Calculated properties

compound  space group  system  method  result
Sr2GeO4  I4/mmm  (001) biaxial strain, ε = +1%  rigid-ion Morse (force field)  energy difference ΔE with respect to the unstrained lattice 1.605 meV/atom; mean in-plane normal stress in the tension-positive convention 1.897 GPa
cubic BAs  -  (110) in-plane biaxial strain of +2%, no out-of-plane cell relaxation  PET-OMat-S (machine-learned potential)  energy difference ΔE with respect to the unstrained lattice 11.54 meV/atom; mean in-plane normal stress in the tension-positive convention 6.284 GPa
Na3H2At  I4/mmm  -2% biaxial strain in the (001) plane  PBEsol  energy difference ΔE with respect to the unstrained lattice 3.167 meV/atom; mean in-plane normal stress in the tension-positive convention -1.224 GPa
InAl2N3  P3m1  (10-10) biaxial strain, ε = +0.75%  PET-OMat-S (machine-learned potential)  energy difference ΔE with respect to the unstrained lattice 1.382 meV/atom; mean in-plane normal stress in the tension-positive convention 2.402 GPa
MgTe  R3m  (0001) biaxial strain, ε = +1%  r2SCAN  energy difference ΔE with respect to the unstrained lattice 1.401 meV/atom; mean in-plane normal stress in the tension-positive convention 0.657 GPa
AgNO3  R-3c  +4.5% [0001]/[11-20] shear strain  mBEEF  energy difference ΔE with respect to the unstrained lattice 0.453 meV/atom; σ_shear 0.365 GPa
MgZrIrIn  F-43m  ε_[110] = +3%, uniaxial  r2SCAN  energy difference ΔE with respect to the unstrained lattice 7.132 meV/atom; uniaxial stress (+ tensile, − compressive) 4.305 GPa
InGaPAs  P3m1  (10-10) biaxial strain, ε = -1.6%  PBEsol  energy difference ΔE with respect to the unstrained lattice 5.204 meV/atom; mean in-plane normal stress in the tension-positive convention -2.233 GPa
Mg4SSe2Te  P-4m2  ε_[110] = -0.8%, uniaxial  PBEsol  energy difference ΔE with respect to the unstrained lattice 0.136 meV/atom; uniaxial stress (+ tensile, − compressive) -0.200 GPa
MgLi2SiTe4  I-42m  +2% uniaxial strain along [100], other dimensions held  MACE-MPA-0 (machine-learned potential)  energy difference ΔE with respect to the unstrained lattice 1.498 meV/atom; uniaxial stress (+ tensile, − compressive) 0.779 GPa
InGa2N2As  P3m1  (10-10) biaxial strain, ε = +2.4%  SevenNet-l3i5 (machine-learned potential)  energy difference ΔE with respect to the unstrained lattice 8.678 meV/atom; mean in-plane normal stress in the tension-positive convention 3.377 GPa
In2AlBAs4  Amm2  (001) biaxial strain, ε = +0.75%  PBEsol  energy difference ΔE with respect to the unstrained lattice 0.779 meV/atom; mean in-plane normal stress in the tension-positive convention 0.725 GPa
GaAl2N3  I4/mmm  -0.8% biaxial strain in the (001) plane  LDA  energy difference ΔE with respect to the unstrained lattice 1.682 meV/atom; mean in-plane normal stress in the tension-positive convention -4.056 GPa
NbVO5  Ama2  (001) biaxial strain, ε = +1.2%  r2SCAN  energy difference ΔE with respect to the unstrained lattice 0.985 meV/atom; mean in-plane normal stress in the tension-positive convention 0.653 GPa
Ag3VTe4  P-43m  (110) biaxial strain, ε = -2%  r2SCAN  energy difference ΔE with respect to the unstrained lattice 2.555 meV/atom; mean in-plane normal stress in the tension-positive convention -0.624 GPa
Mg2Cd2SSe3  P3m1  -1% biaxial strain in the (11-20) plane  LDA  energy difference ΔE with respect to the unstrained lattice 1.052 meV/atom; mean in-plane normal stress in the tension-positive convention -0.686 GPa